When a complex of a vacancy on the In sublattice and W at the In position in c-diindium trioxide (charge +1, spin 1/2, on the In site with 6 O at a mean 2.18 Å and the In site with 6 O at a mean 2.19 Å, about C1 symmetry, nucleus: In with 6 O at 2.07 to 2.30 Å, 2.3 Å from the atom with the most spin) is calculated with DD-PBE0 on HSE06 geometries (remark: this charge is never the stable one), the C_Q(¹¹⁵In) is 106 MHz and the integrated spin magnetization in the atom's Voronoi volume is -0.006 electrons.